DFT results

ordered In0.5Al0.5P (P-4m2, tetragonal), interstitial boron / r²SCAN / Bader charge of the B atom in charge state +3 0.39 e / Bader charge of the B atom in charge state +1 0.16 e / Bader charge of the B atom in charge state 0 0.25 e / Bader charge of the B atom in charge state -1 0.04 e / Bader charge of the B atom in charge state -2 -0.73 e